First-principles data

compound & case & theory & remark & result \\
\hline
F_O defect in a-In-Zn-O (In/Zn = 1/2) & EF − E_CBM = 0, vs. ½F2 and ½O2 & HISS & a learned potential made the glass; not checked against measurements; some sites trap no further electrons & formation energy standard deviation among defect sites, charge +1 0.30 eV \\
F on O's site in amorphous InGaZnO4 of low density (5.24 g/cm³) & Fermi level at the conduction band minimum, against ½F2 and ½O2 & hybrid DFT (HSE06) & a learned potential made the glass; not checked against measurements & formation energy standard deviation among defect sites, charge +1 0.28 eV \\
chlorine incorporated in place of oxygen in an amorphous oxide of In, Ga and Zn in the atomic ratio 5:1:3 & EF − E_CBM = 0, vs. ½Cl2 and ½O2 & DFT (r2SCAN) & a learned potential made the glass; not checked against measurements; some sites trap no further electrons & formation energy standard deviation among defect sites, charge +1 0.79 eV \\
interstitial Cl in amorphous In-Zn-O with an In/Zn atomic ratio of 5/1 & Fermi energy at EC, chemical potential set by ½Cl2 & HISS & a learned potential made the glass; not checked against measurements & formation energy standard deviation among defect sites, charge -1 0.60 eV \\